Calculated properties

formula  system  theory  remark  transport cross-section σtr at E = 100 eV [Å²]  transport cross-section σtr at E = 300 eV [Å²]  transport cross-section σtr at E = 1000 eV [Å²]  transport cross-section σtr at E = 3000 eV [Å²]
isolated neutral K–Cr atom pair  lowest-energy state found, classical scattering from the repulsive branch, as a function of c.m. collision energy  scalar-relativistic PBE0  not checked against measurements  3.28  1.87  0.958  0.447